Calculated properties

Formula, Space group, Case, Theory, Remark, Calculated band gap [eV]
MgCs3F5, "P6_3/mcm, #193", nonmagnetic calculation, DFT (r2SCAN), -, 4.9
Tl2Be3S4, C222, -, hybrid DFT (HSE06), -, 1.8
Ce3CsBr10, "Fm-3m, #225", -, r2SCAN+U, -, 1.9
Sm2SrSe4, "I-42d, #122", -, GW (G₀W₀@r2SCAN), 4f levels left out, 3.1
LiKSb2O6, "P-31m, #162", -, an optimally tuned hybrid with spin-orbit coupling, -, 6.3
V6MgO7, "R3m, #160", -, r2SCAN+U, -, 1.8
Mg2Sr Laves phase, -, -, DFT (r2SCAN), -, 0.0
AlLiGeSe4, "I-4, #82", -, hybrid DFT (HSE06), -, 2.8